{"formula": "BeZnCd2S2Se2", "sg": "Pm", "xc": "WC", "remark": "doubtful: it includes the strain energy of another functional's geometry", "ΔH_mix relative to BeCdSSe (Pmc21) and ZnCdSSe (Pmc21) [meV per atom]": 6.113}